DFT results

Within r²SCAN, Co<sub>2</sub>PtNi<sub>8</sub>(001) in C2/m (16.1 Å thick film) is found to have a mean distance to the nearest neighbour of 2.422 Å, a distance between the film's outermost nuclei of 15.59 Å and a shortest distance between two atoms of 2.374 Å.
The Zr<sub>Pd</sub><sup>0</sup> defect in Zr<sub>4</sub>CoPd in P4/mcc (periodic cell with 24 atoms) was studied in r²SCAN, where its mean outward shift of the defect site's first shell of neighbours equals 0.078 Å and its largest shift of a host atom equals 0.095 Å.
The (11-20) surface of PtCuAl in P-3m1 (8.5 Å film) was studied in r²SCAN, where its surface energy equals 1.49 J/m².
Within HSE06, ThP2S6 in P42/m is found to have a computed widest gap near the Fermi level of 3.499 eV and a computed gap between filled and empty levels of 3.499 eV.
Within r²SCAN, the P<sub>As</sub><sup>0</sup> defect in La<sub>8</sub>As<sub>3</sub>PSe<sub>4</sub> in R-3m (periodic cell with 32 atoms) is found to have a mean outward shift of the defect site's first shell of neighbours of -0.041 Å and a largest shift of a host atom of 0.042 Å.
The O<sub>i</sub><sup>0</sup> defect in Ti<sub>2</sub>TaW<sub>2</sub>N<sub>5</sub> in P3m1 (pure-element reservoirs, 40-atom supercell) was studied in optPBE-vdW (remark: doubtful: it includes the strain energy of another functional's geometry), where its formation energy equals 0.52 eV.
Within PBEsol, the Ta<sub>Ti</sub> defect in TiFe<sub>4</sub>In in F-43m (on 1 of 4 sublattice sites) (remark: doubtful) is found to have a density of states within about 0.4 eV of the Fermi level of 0.802 states/eV per atom, a spin polarisation near the Fermi level of -3.16 %, a net spin moment of the cell of 24.42 μB and a largest spin moment on one atom of 1.768 μB.
Within r2SCAN+rVV10, FeSc<sub>2</sub>Ge<sub>2</sub> in Immm is found to have a magnetic moment of 0.33 μB per atom.
Sc4TiN4 in I4/m was studied in HSE06, where its density of states within about 0.4 eV of the Fermi level equals 0.356 states/eV per atom.
Within v2-sregTM, S substituting for N (next to 3 Ta and 3 W) in TaW3N4 in P-6m2 (1 in 16) is found to have a density of states within about 0.4 eV of the Fermi level of 0.436 states/eV per atom.
PtPdAgB(11-20) in R3m (4.6 Å thick film) was studied in r2SCAN+SOC, where its density of states within about 0.2 eV of the Fermi level equals 0.407 states/eV per atom.
Within r2SCAN+SOC, the (11-20) surface of Ti4C3Bi in R-3m (6.3 Å film) is found to have a density of states within about 0.2 eV of the Fermi level of 0.645 states/eV per atom.
Within r2SCAN+rVV10, Bi substituting for Sn in Sr4SnO6 in R-3c (1 in 4) is found to have a net spin moment of the cell of 1 μB and a largest spin moment on one atom of 0.146 μB.
Ti<sub>4</sub>InC<sub>2</sub>P(11-20) in P-6m2 (6.2 Å thick film) was studied in TASK, where its work function equals 3.22 eV.
Within rVV10+SOC, the (0001) surface of NbIr3 in P63/mmc (8.9 Å film) is found to have a density of states within about 0.2 eV of the Fermi level of 0.891 states/eV per atom.
Within r2SCAN+SOC, a neutral Ag-on-In antisite in ZrAg2In in P4mm (32-atom cell) is found to have a density of states within about 0.4 eV of the Fermi level of 0.605 states/eV per atom.
Within r²SCAN, the Au<sub>Ca</sub><sup>0</sup> defect (next to 4 Au, 8 Ca and 1 Sr) in SrCa<sub>2</sub>Au in P4mm (pure-element reservoirs, 32-atom supercell) (remark: doubtful: it includes the strain energy of another functional's geometry) is found to have a formation energy of -0.27 eV.
Within PBEsol, Rb<sub>2</sub>PdBr<sub>3</sub>I in Amm2 is found to have a bulk modulus of 11 GPa.
CsZnInP2 in C2/m was studied in MS-PBEl, where its electron effective mass equals 0.38 electron masses.
Within HSE06, the Hg<sub>Na</sub> defect (6-fold site) in Na<sub>5</sub>LaW<sub>4</sub>O<sub>16</sub> in I4<sub>1</sub>/a (on 1 of 10 sublattice sites) is found to have a lattice constant a of 11.76 Å, a lattice constant c of 11.61 Å, a mean distance from the doped site to its 6 nearest neighbours of 2.632 Å and a change in volume per atom of 1.896 %.
Within r²SCAN, TiAl8 in I4/mmm is found to have a lattice constant a of 8.578 Å, a lattice constant c of 3.894 Å, a density of 3.056 g/cm³, a mean distance to the nearest neighbour of 2.790 Å and a shortest distance between two atoms of 2.785 Å.
A neutral Ba vacancy (site 2 of 2) in Ba3Hf2MoO9 in P-3m1 (30-atom cell, from the pure elements) was studied in r2SCAN+D3(BJ)-ATM, where its formation energy equals 5.05 eV.
A neutral C vacancy (site 3 of 3) in Ta2NbC3 in P-3m1 (48-atom cell) was studied in HSE06, where its density of states within about 0.4 eV of the Fermi level equals 0.282 states/eV per atom.
Within MACE-MPA-0 (machine-learned potential), Sc<sub>2</sub>GeTe(11-20) in P6<sub>3</sub>/mmc (4.0 Å thick film) (remark: doubtful) is found to have a surface energy of 0.78 J/m².
Within r²SCAN, Al substituting for Pt (6-fold site) in Ba3Pt7Ga2 in C2/m (1 in 21) (remark: doubtful) is found to have a substitution energy of 0.10 eV.
Na<sub>2</sub>NiPbO<sub>4</sub> in P2/m was studied in PBEsol, where its shear modulus (Hill average) equals 57.58 GPa, its Young's modulus (Hill average) equals 144.5 GPa, its largest spin moment on one atom equals 1.548 μB and its Poisson's ratio (Hill average) equals 0.255.
Within BEEF-vdW, the (110) surface of ScTe in P4/nmm (11.3 Å film) is found to have a work function of 3.71 eV.
SnGe<sub>3</sub>O<sub>8</sub> in C2/m was studied in PBE0-1/3, where its computed widest gap near the Fermi level equals 5.045 eV and its computed gap between filled and empty levels equals 5.045 eV.
The V<sub>C</sub><sup>0</sup> defect (site 3 of 6) in Nb<sub>2</sub>W<sub>3</sub>MoC<sub>6</sub> in Pmm2 (pure-element reservoirs, 48-atom supercell) was studied in PET-OMat-S (machine-learned potential), where its formation energy equals 2.65 eV.
Within r²SCAN, the Cl<sub>Au</sub><sup>0</sup> defect in Rb<sub>2</sub>CuAuCl<sub>6</sub> in I4/mmm (periodic cell with 40 atoms) (remark: doubtful) is found to have a net spin moment of the cell of 0.000 μB and a largest spin moment on one atom of 0.365 μB.
Within MS-B86bl, the Au<sub>Mo</sub> defect in D019 MoCo<sub>3</sub> (on 1 of 6 sublattice sites) is found to have a density of states within about 0.4 eV of the Fermi level of 0.826 states/eV per atom, a spin polarisation near the Fermi level of -17.59 %, a net spin moment of the cell of 14.92 μB and a largest spin moment on one atom of 1.185 μB.
TaI<sub>3</sub>Br in C2/m was studied in r2SCAN+D3(BJ), where its volume equals 34.7 Å³ per atom.